Simulation summary

Ag2O(110) [Pn-3m] with a Nb4O5(100) [P42/nmc] overlayer by r2SCAN+rVV10 → shortest distance across 1.86 Å, interface dipole -0.00169 eV
Cu2O(110) [Pn-3m] with a Ba3W2O9(01-12) [R-3c] overlayer by r2SCAN+rVV10 → shortest distance across 1.84 Å
I-4 Ni3P(101) on C2/c Nb2O5(001) by r2SCAN+rVV10 → shortest distance across 1.65 Å, interface dipole -0.391 eV
BeTe(110) [F-43m] with a FePt(001) [P4/mmm] overlayer by r2SCAN+rVV10 → shortest distance across 2.30 Å, interface dipole 0.0758 eV
ZrCoBi(110) [F-43m] with a TiN(100) [Fm-3m] overlayer by r2SCAN+rVV10 → shortest distance across 2.17 Å, interface dipole -0.928 eV
AlSb(110) [F-43m] with a HoMg(110) [Pm-3m] overlayer by r2SCAN+rVV10 → shortest distance across 2.79 Å, interface dipole -0.540 eV
PbZrO3(100) [Pbam] with a TiAl(110) [P4/mmm] overlayer by r2SCAN+rVV10 → shortest distance across 1.88 Å, interface dipole 0.568 eV
ZrO2(110) [P21/c] with an IrO2(101) [P42/mnm] overlayer by r2SCAN+rVV10 → shortest distance across 2.01 Å, interface dipole 1.11 eV
Pm-3m VIr3(100) on I-4 ZnAl2Se4(100) by r2SCAN+rVV10 → shortest distance across 2.38 Å, interface dipole -0.703 eV
Fm-3m Ag(100) on I4/mmm Sr3Ti2O7(001) by r2SCAN+rVV10 → shortest distance across 2.56 Å, interface dipole 1.85 eV
MgF2(100) [P42/mnm] with a Ta2B(101) [I4/mcm] overlayer by r2SCAN+rVV10 → shortest distance across 2.01 Å, interface dipole -0.325 eV
Fm-3m TiN(100) on Fdd2 Ba3P4(110) by r2SCAN+rVV10 → shortest distance across 2.59 Å
AgGaS2(110) [I-42d] with a Ta(100) [Im-3m] overlayer by r2SCAN+rVV10 → shortest distance across 2.43 Å, interface dipole -0.803 eV
TeO2(101) [P41212] with a Ta(100) [Im-3m] overlayer by r2SCAN+rVV10 → shortest distance across 1.93 Å, interface dipole -0.674 eV
BaTiO3(100) [P4mm] with a Sr2Ru3O10(10-1) [C2/m] overlayer by r2SCAN+rVV10 → shortest distance across 1.82 Å, interface dipole -0.651 eV
CdS(111)A [F-43m] with an YCu5(0001) [P6/mmm] overlayer by r2SCAN+rVV10 → shortest distance across 2.71 Å, interface dipole -0.798 eV
Fm-3m CsH(100) on 6H SiC(10-10) by r2SCAN+rVV10 → shortest distance across 1.54 Å, interface dipole -2.55 eV
TaN(10-10) [P-62m] with a Ti2O3(0001) [R-3c] overlayer, fit 2 by r2SCAN+rVV10 → shortest distance across 1.91 Å
CuGaSe2(110) [I-42d] with an Ir(110) [Fm-3m] overlayer by r2SCAN+rVV10 → shortest distance across 2.37 Å, interface dipole 0.233 eV
ZnGeP2(101) [I-42d] with a TiH2(101) [I4/mmm] overlayer by r2SCAN+rVV10 → shortest distance across 1.88 Å, interface dipole -0.316 eV
Si(111) [Fd-3m] with a RbSmSe2(0001) [R-3m] overlayer, fit 2 by r2SCAN+rVV10 → shortest distance across 3.42 Å
BaAl2Te4(100) [P4/nbm] with a Co2B(110) [I4/mcm] overlayer by r2SCAN+rVV10 → shortest distance across 2.43 Å, interface dipole 1.06 eV
Cs2S(001) [Pnma] with a Ta(110) [Im-3m] overlayer by r2SCAN+rVV10 → shortest distance across 2.49 Å, interface dipole 3.96 eV
Ge(100) [Fd-3m] with a Pr2O3(0001) [P-3m1] overlayer, fit 3 by r2SCAN+rVV10 → shortest distance across 1.81 Å, interface dipole -1.12 eV
I4/m Ti5Te4(110) on I41/amd HfSiO4(110) by r2SCAN+rVV10 → shortest distance across 2.10 Å, interface dipole -0.191 eV
KYS2(10-14) [R-3m] with an Au(110) [Fm-3m] overlayer by r2SCAN+rVV10 → shortest distance across 2.45 Å, interface dipole 1.79 eV
GeTe(11-20) [R3m] with a Nb(110) [Im-3m] overlayer by r2SCAN+rVV10 → shortest distance across 2.53 Å, interface dipole 0.0973 eV
Al2O3(100) [C2/m] with an Al(100) [Fm-3m] overlayer by r2SCAN+rVV10 → shortest distance across 2.98 Å, interface dipole 0.778 eV
Pm-3m YZn(100) on I-42d CaGeN2(100), fit 2 by r2SCAN+rVV10 → shortest distance across 2.06 Å, interface dipole -0.0378 eV
P63/mmc Hf(10-10) on Pnma SrCaSn(101), fit 2 by r2SCAN+rVV10 → shortest distance across 2.88 Å, interface dipole 1.39 eV
CaCN2(01-12) [R-3m] with a ZrSiS(001) [P4/nmm] overlayer by r2SCAN+rVV10 → shortest distance across 2.45 Å, interface dipole 1.21 eV
Fm-3m GeTe(110) on Pn-3m Cu2O(110) by r2SCAN+rVV10 → shortest distance across 2.36 Å, interface dipole 0.143 eV